Simulation summary

We ran r²SCAN on TiWO4 [Cmmm] and found that its density of states within about 0.2 eV of the Fermi energy is 0.592 states/eV per atom.